First-principles data

| compound | symmetry | case | functional | result |
|---|---|---|---|---|
| RhSbTe | P2$_{1}$3, no. 198 | - | r2SCAN+rVV10 | formation energy from the elements -0.57 eV/atom |
| Mg3Al2 | P4132 | - | DFT-r2SCAN | magnetic moment per atom 0.00 μB per atom |
| La$_{5}$IrAu$_{2}$(100) surface | Pbam, no. 55 | - | r2SCAN+rVV10 | surface energy 0.81 J/m^2 |
| Cu$_{2}$ZnIn$_{2}$S$_{5}$ | C222$_{1}$, no. 20 | - | DFT-r2SCAN | shear modulus G 29 GPa; E 77 GPa |
| Bi3InTa4O16 | P1 | - | derived from HSE06, and from the study of self-trapping (r2SCAN, with the carrier's self-interaction removed), with any spin-orbit correction | computed conduction band minimum relative to the small hole polaron level, with any spin-orbit correction to E$_{g}$ 2.51 eV |
| Ge$_{2}$Te$_{2}$Se | Cmc2$_{1}$, no. 36 | - | DFT-HSE06 | computed bandgap 0.00 eV |
| CoIr$_{2}$Te$_{6}$(20-1) surface | C2/m, no. 12 | - | DFT-r2SCAN | work function φ 4.95 eV |
| Zr2Ni7 | C2/m | (20-1) surface, no spin | DFT-r2SCAN | surface energy 2.32 J/m^2 |
| Pd$_{8}$Sn(301) surface | I4/mmm, no. 139 | - | RPBE | adsorption energy of intact O$_{2}$ (RPBE) -0.25 eV |
| CsCdBi(001) surface | P4/nmm, no. 129 | - | RPBE | work function φ 1.80 eV |
| Mo$_{2}$RuB$_{2}$(100) surface | Pnnm, no. 58 | - | DFT-r2SCAN | surface energy 3.24 J/m^2 |
| (NH3OH)2C4O4N10·H2O | P21 | - | DFT-HSE06 | computed direct band gap 4.14 eV |
| columbite magnesium niobate(010) surface | - | - | band alignment (HSE06, as a correction to r2SCAN) | lower of the HSE06 electron and hole injection barriers from cubic SiC at the lowest-energy surface 1.13 eV |
| Ag$_{2}$InAlTe$_{4}$ | I-4, no. 82 | - | HSE06+D3 | magnetic moment per atom 0.00 μB per atom |
| HgMnTeO6 | P312 | - | DFT-HSE06 | atomic volume 12.3 A^3/atom |
| YScV$_{2}$O$_{8}$ | I-4m2, no. 119 | - | DFT-HSE06 | computed bandgap 4.31 eV |